Calculations on In_Hf point defect close to the interface of amorphous HfO2 on amorphous In3GaZn2O8 (5.7 Å into the amorphous HfO2 from interface 1, at a site bonded to 6 O) with HSE06 (remark: one site in one model) yield a net spin moment (charge state -1) of 0.00 μB, a length of the In atom's shortest bond, to O (charge state -1) of 2.019 Å and an intrinsic atomic orbital (IAO) charge of the In atom (charge state -1) of 1.17 e.